Computed values

formula & space group & system & functional & remark & result \\
\hline
ScInO3 & R-3, rhombohedral & (0001) in-plane biaxial strain of +1% & DFT (PBEsol) & - & lowest optical phonon at the zone centre (negative if imaginary) 126.0 cm⁻¹; mean electronic relative permittivity 4.461; long-wavelength refractive index (mean over directions) 2.112; birefringence (extraordinary less ordinary index) -0.174 \\
CoZnO2 & P-6m2, hexagonal & - & rigid-ion Morse (force field) & doubtful: it relaxed to a cell whose proportions differ from the given one's by over 8% & lowest optical phonon at the zone centre (negative if imaginary) 177.1 cm⁻¹ \\
TaRuN2 & P-6m2, hexagonal & - & DFT (PBE) & - & lowest optical phonon at the zone centre (negative if imaginary) -165.4 cm⁻¹ \\
K2CdSe2O6 & R-3m, rhombohedral & - & DFT (PBEsol) & - & lowest optical phonon at the zone centre (negative if imaginary) -47.11 cm⁻¹; mean electronic relative permittivity 3.249; long-wavelength refractive index (mean over directions) 1.803; birefringence (extraordinary less ordinary index) -0.212 \\
Ce2ScLuO6 & P3m1, trigonal & - & SevenNet-l3i5 (machine-learned potential) & - & lowest optical phonon at the zone centre (negative if imaginary) 54.54 cm⁻¹ \\
sodium thallide (NaTl) & Fd-3m, cubic & - & r²SCAN+SOC & - & lowest optical phonon at the zone centre (negative if imaginary) 72.37 cm⁻¹ \\
CdHgS2 & P3m1, trigonal & - & PET-MAD-S 1.6 (machine-learned potential) & - & lowest optical phonon at the zone centre (negative if imaginary) 29.23 cm⁻¹ \\
zinc-blende gallium(III) antimonide & F-43m, cubic & uniaxial strain ∥ [111]: +3% & TPSS & - & lowest optical phonon at the zone centre (negative if imaginary) 203.3 cm⁻¹ \\
rutile manganese difluoride & - & biaxially strained by +3.6% in the (001) plane, cell otherwise fixed & MACE-MPA-0 (machine-learned potential) & not the ground state & lowest optical phonon at the zone centre (negative if imaginary) 95.19 cm⁻¹ \\
ruthenium sesquioxide (Ru2O3) & R-3c, rhombohedral & - & PET-OMat-S (machine-learned potential) & - & lowest optical phonon at the zone centre (negative if imaginary) 182.6 cm⁻¹ \\
zinc-blende indium(III) phosphide & - & uniaxial strain ∥ [110]: -2.25% & PET-OMat-S (machine-learned potential) & - & lowest optical phonon at the zone centre (negative if imaginary) 285.6 cm⁻¹ \\
K3Cl2Br & I4/mmm, tetragonal & - & PET-OMAD-S (machine-learned potential) & - & lowest optical phonon at the zone centre (negative if imaginary) 38.82 cm⁻¹ \\
orthorhombic silicon(IV) selenide & - & (100) in-plane biaxial strain of +1.5% & DFT-LDA & doubtful: it relaxed to a cell whose proportions differ from the given one's by over 8% & lowest optical phonon at the zone centre (negative if imaginary) 58.07 cm⁻¹ \\
Rb5CuSe3 & P-62m & +3% biaxial strain in the (11-20) plane, other dimensions held & DFT (PBE) & - & lowest optical phonon at the zone centre (negative if imaginary) 29.75 cm⁻¹ \\
Sr2HfRuO6 & C2/m, monoclinic & - & MACE-MPA-0 (machine-learned potential) & - & lowest optical phonon at the zone centre (negative if imaginary) 55.56 cm⁻¹ \\
Li3La & Fm-3m & - & vdW-DF-cx & - & lowest optical phonon at the zone centre (negative if imaginary) 199.2 cm⁻¹ \\
3R-MoSe2 & R3m & -3% biaxial strain in the (0001) plane, other dimensions held & DFT-LDA & - & lowest optical phonon at the zone centre (negative if imaginary) 176.0 cm⁻¹ \\
LaLuAl2O6 & P4/mmm & - & SevenNet-l3i5+D3(BJ) (machine-learned potential) & - & lowest optical phonon at the zone centre (negative if imaginary) -109.8 cm⁻¹ \\
Ru2CoNi & P2/m & - & SevenNet-l3i5 (machine-learned potential) & - & lowest optical phonon at the zone centre (negative if imaginary) 61.10 cm⁻¹ \\
PdS & P42/mmc & - & DFT (PBE) & - & lowest optical phonon at the zone centre (negative if imaginary) 108.8 cm⁻¹ \\
WS3 & Pm-3m & +1.2% biaxial strain in the (111) plane & GFN1-xTB (tight binding) & - & lowest optical phonon at the zone centre (negative if imaginary) 71.68 cm⁻¹ \\
In2GaNSb2 & P3m1, trigonal & - & PET-OMat-S (machine-learned potential) & - & lowest optical phonon at the zone centre (negative if imaginary) 26.44 cm⁻¹ \\
zinc tin trioxide (ZnSnO3) & R32, rhombohedral & - & SevenNet-0 (machine-learned potential) & - & lowest optical phonon at the zone centre (negative if imaginary) 80.47 cm⁻¹ \\
MnCoC2O6 & R-3, rhombohedral & - & PET-OMat-S (machine-learned potential) & - & lowest optical phonon at the zone centre (negative if imaginary) 169.0 cm⁻¹ \\